Simulation summary

- Ca3(SeO3)2Cl2 [C2, No. 5]: DFT (r2SCAN) hole effective mass along the c axis 1.6 m_0, b-axis hole effective mass 16 m_0
- CeCuOS [P4/nmm]: DFT (r2SCAN) in-plane (ab) hole effective mass 9.8 m_0, hole effective mass along the c axis 13 m_0
- TlSr2NdCu2O7 [Pmm2, No. 25]: DFT (r2SCAN) hole effective mass along the c axis 0.39 m_0, hole effective mass along a 0.39 m_0
- tungsten trichloride (WCl3) [P1, No. 1]: r2SCAN+U+rVV10 m_h* (5° from c) 2.0 m_0, hole effective mass m_h* at 17° to the [1−10] axis 3.0 m_0, effective mass of holes at 16° to the ac-plane normal 14 m_0
- Rb2Al2P2S9 [Pmn21, No. 31]: r2SCAN+rVV10 b-axis hole effective mass 1.1 m_0, hole effective mass along the c axis 4.3 m_0, hole effective mass along a 9.1 m_0
- Ca2MgSi2O7 [P-421m]: DFT (r2SCAN) in-plane (ab) hole effective mass 21 m_0, hole effective mass along the c axis 1.6 m_0
- Cs2Ag2SnTe4 [Fmm2]: r2SCAN+rVV10 hole effective mass along a 0.35 m_0, hole effective mass along the c axis 1.3 m_0, b-axis hole effective mass 2.0 m_0
- BaCaMgSe3 [Cmcm]: r2SCAN+rVV10 hole effective mass along the c axis 0.44 m_0, hole effective mass along a 1.6 m_0, b-axis hole effective mass 4.2 m_0